First-principles data

Ba$_2$SnGeO$_6$ in Pnma was studied in r2SCAN, where its net magnetic moment equals 0.00 μB/atom.

Within r2SCAN, Ba$_2$La$_2$MgIr$_2$O$_{12}$ in R$\bar{3}$ is found to have a volume of 13.3 Å³/atom.

Within r2SCAN, LuAl$_3$O$_6$ in Pca2$_1$ is found to have a density of 5.68 g/cm³, an energy above competing phases of 55 meV/atom and a cohesive energy of 6.63 eV/atom.

KLaAg$_6$Sc$_3$SbO$_{12}$ in P312 (start: r²SCAN) was studied in G₀W₀@r2SCAN, where its least direct gap by G0W0 from r2SCAN equals 2.90 eV and its excess of the least direct gap over the band gap by G0W0 from r2SCAN equals 0.00 eV.

Within r2SCAN, Ni$_4$Co$_3$V$_9$B$_{18}$N$_{18}$Cl$_{32}$ in P3m1 is found to have a calculated band gap of 0.14 eV.

Within r2SCAN, PrZn$_3$WN$_5$ in P2$_1$ is found to have a formation energy of -0.55 eV/atom.

Within r2SCAN+rVV10, PtRh$_2$Se$_5$ in P$\bar{1}$ (spin polarisation off) is found to have a density of 8.41 g/cm³, a cohesive energy of 4.36 eV/atom and a states at Fermi level of 0.31 per eV per atom.

Within AMSET (on r2SCAN's bands), Ga4AlAs5 in R3m is found to have a mobility of electrons in the cell of 5485.0 cm²/(V s) and a mobility of holes in the cell of 332.4 cm²/(V s).

Zn$_3$MnVN$_4$ in Cmc2$_1$ was studied in r2SCAN, where its net magnetic moment equals 0.05 μB/atom.

The (331) surface of V2MoIn in Fm-3m was studied in r2SCAN, where its surface energy equals 2.12 J/m2.

CuCoF$_3$ in P$\bar{1}$ was studied in r2SCAN+U, where its density equals 5.10 g/cm³, its energy above competing phases equals 44 meV/atom and its states at Fermi level equals 0.04 per eV per atom.

Within r2SCAN, the (11-20) surface of Ti3Fe3GaGe2 in P-62m is found to have a surface energy of 2.21 J/m2.

Within r2SCAN+DMFT at 600 K with a fixed double counting, TiWMn$_2$ in Fm$\bar{3}$m (double counting: fixed, bands: r2scan, kelvin: 600) is found to have a magnetic ions' share of the states at the poorer edge of the gap by DMFT, taken as 0 if there is no gap or a wide band sets it of 0.00 %.

(H$_3$O)Fe$_2$O(AsF$_6$)$_4$F in Pmc2$_1$ was studied in r2SCAN+U+rVV10, where its volume equals 11.9 Å³/atom.

Within r2SCAN+U, Cs$_3$CoFe$_3$O$_8$ in P1 is found to have a largest atomic moment of 3.65 μB, a magnetisation of 0.00 T and a lead of parallel spins over the best other order of -478 meV per magnetic atom.

LuNbO$_3$ in Pbcm was studied in r2SCAN, where its formation energy equals -3.29 eV/atom.

NdInVN$_3$ in P2$_1$/c was studied in r2SCAN (remark: 4f moments left out), where its net magnetic moment equals 0.00 μB/atom.

Within r2SCAN+U, Fe$_3$ScO$_6$ in Ia$\bar{3}$ is found to have a bulk modulus of 198 GPa.

Be$_2$InSi$_2$N$_5$ in Pc was studied in r2SCAN, where its volume equals 9.3 Å³/atom.

Within r2SCAN+rVV10, Na$_4$CdO$_3$ in Cc is found to have a net magnetic moment of 0.00 μB/atom.

TiNb2Fe6Sn3 in Immm was studied in r2SCAN, where its formation energy equals -0.06 eV/atom.

Within r2SCAN, VAs2O4 in P42/mbc is found to have a shear modulus of 29 GPa and a Young's modulus of 77 GPa.

Within r2SCAN+DMFT at 600 K, Ba$_2$NbMoO$_6$ in I4$_1$/amd (double counting: following, bands: r2scan, kelvin: 600) is found to have a magnetic ions' share of the states at the poorer edge of the gap by DMFT, taken as 0 if there is no gap or a wide band sets it of 46 %.

Zr3Ta14Mn13 in P4/mmm was studied in r2SCAN, where its net magnetic moment equals 0.00 μB/atom.